Simulation summary

Calculations on ordered Zr0.25Ti0.75S2 (C222) with PBE yield a cell volume per atom of 21.3 A^3/atom.

With r²SCAN, we obtain for Y2Si2O7 (YDS) (P21/m) a formation enthalpy of -3.51 eV/atom.

With WC, we obtain for Bi1 In1 S2 (P3m1) (at 4.5 GPa) a calculated band-gap energy of 0.00 eV.

With r2SCAN+SOC, we obtain for Au1 Bi1 Li2 (F-43m) a DOS within ~0.2 eV of E_F of 0.076 states/eV per atom.

With MACE-MPA-0 (machine-learned potential), we obtain for Al7 Li1 (P-6m2) a cell volume per atom of 16.4 A^3/atom.

Calculations on Nb1 S7 Se1 W3 (P3m1) with LAK (remark: doubtful: it includes the strain energy of another functional's geometry) yield a formation enthalpy of -0.88 eV/atom.

With revPBE, we obtain for Co2 Fe2 Ni1 Pt1 (Amm2) (+2.4% biaxial strain in the (010) plane) a total magnetic moment per atom of 1.65 μB per atom.

With PBE0, we obtain for ScZnInO4 (R3m) (-0.8% uniaxial strain along [11-20]) a calculated band-gap energy of 4.19 eV.

With PBE, we obtain for ordered In0.5Ga0.5Te0.5Se0.5 (P2/m) (+0.8% uniaxial strain along [001]) a calculated band-gap energy of 0.00 eV.

With B3LYP, we obtain for O6 Pb2 Sn1 Ti1 (Pmm2) (+1% biaxial strain in the (001) plane) a calculated band-gap energy of 3.47 eV.

With MACE-MPA-0 (machine-learned potential), we obtain for Ge1 Sc2 Se2 Te2 (I-4m2) (+1.5% biaxial strain in the (001) plane) a cell volume per atom of 27.4 A^3/atom.

With PBEsol, we obtain for Ag1 Au4 Pd1 (P-6m2) a cell volume per atom of 17.0 A^3/atom.